DFT results

Crystal & Case & Theory & Interatomic distance r(Si-Ge) for the bond to the departing group [Å] & abs(ν_imag) [cm-1] \\
\hline
second transition state in the aqueous cleavage of the Si-Ge bond of Si(GeH3)(OH)2-GeH3 (a cluster model of SiGe) by HF with HCl & 3 further explicit waters, etchant at 1 mol/L, its parts already together, associative path; at this point: 2 H transfers & B3LYP-D4/C-PCM & 2.403 & 415 \\